Computed values

PET-OMat-S (machine-learned potential) predicts that trigonal GaAlN₂ in P3m1 (+1.5% biaxial strain parallel to (112̄0)) has a V/N of 11 Å3/atom.